Q: What does LDA give for rhombohedral intermetallic BaSn (space group R3̄m) (remark: doubtful)?
A: The density of electronic states g(E) within roughly 0.2 eV on either side of the Fermi level is 0.852 states/eV per atom and the Fermi velocity averaged over the Fermi surface is 5.356 10⁵ m/s.

Q: What does r2SCAN give for tetragonal Ba2 F2 O2 Pt1 (space group I4/mmm) (-1.2% equibiaxial strain in (110))?
A: The density of electronic states g(E) within roughly 0.2 eV on either side of the Fermi level is 0.345 states/eV per atom, the energy difference ΔE with respect to the unstrained lattice is 2.709 meV atom⁻¹ and the average in-plane stress (σxx + σyy)/2 (tensile > 0) is -1.827 GPa.

Q: What does PBEsol give for tetragonal intermetallic ZrIn₂Ga (space group I4/mmm)?
A: The density of electronic states g(E) within roughly 0.2 eV on either side of the Fermi level is 0.306 states/eV per atom and the Fermi velocity averaged over the Fermi surface is 7.091 10⁵ m/s.

Q: What does PBEsol+SOC give for monoclinic Mn1 P1 Se4 (space group C2/m)?
A: The density of electronic states g(E) within roughly 0.2 eV on either side of the Fermi level is 0.264 states/eV per atom, the maximum atom-resolved spin moment is 2.551 μB and the max. abs. orbital moment on a single atom is 0.032 μB.

Task: estimate the r2SCAN result for tetragonal PbSnSe₃ (lead tin selenide) (space group P4/mbm).
Answer: density of electronic states g(E) within roughly 0.2 eV on either side of the Fermi level 0.273 states/eV per atom

Task: estimate the HSE06 result for tetragonal intermetallic Hf₈Mo (space group I4/mmm) (in the Ta₈Mo lattice).
Answer: density of electronic states g(E) within roughly 0.2 eV on either side of the Fermi level 0.987 states/eV per atom

Q: What does r2SCAN give for In2BiTe (space group P4/mmm) (on the lattice of In2BiSe)?
A: The density of electronic states g(E) within roughly 0.2 eV on either side of the Fermi level is 0.312 states/eV per atom and the Fermi velocity averaged over the Fermi surface is 10.78 10⁵ m/s.

Q: What does OFR2 give for tetragonal intermetallic Ti₄NiAg (space group P4/mmm) (+1% equibiaxial strain in (110))?
A: The density of electronic states g(E) within roughly 0.2 eV on either side of the Fermi level is 0.719 states/eV per atom.

Task: estimate the HSE12s result for trigonal intermetallic Rh₂In₃ (space group P3̄m1).
Answer: density of electronic states g(E) within roughly 0.2 eV on either side of the Fermi level 0.517 states/eV per atom

Task: estimate the PBEsol result for NiTaF6 (space group Fm-3m) (on the lattice of PdTaF6).
Answer: density of electronic states g(E) within roughly 0.2 eV on either side of the Fermi level 0.668 states/eV per atom, degree of spin polarisation around EF -99.92 % and maximum atom-resolved spin moment 0.997 μB

Q: What does PBEsol give for hexagonal HfPtGe (hafnium platinum germanide) (space group P6₃mc)?
A: The density of electronic states g(E) within roughly 0.2 eV on either side of the Fermi level is 0.241 states/eV per atom, the Voigt–Reuss–Hill shear modulus is 65.41 GPa, the isotropic Young's modulus in the Voigt–Reuss–Hill (VRH) scheme is 172.7 GPa, the total energy with respect to the Pnma structure is 36.20 meV atom⁻¹, the Poisson's ratio (Hill) is 0.320 and the longitudinal sound velocity vl (polycrystalline) is 4.155 km/s.

Task: estimate the PBEsol result for orthorhombic intermetallic Mn₃Cu₂Zn₃ (space group Immm).
Answer: density of electronic states g(E) within roughly 0.2 eV on either side of the Fermi level 0.692 states/eV per atom, degree of spin polarisation around EF -14.47 % and maximum atom-resolved spin moment 3.062 μB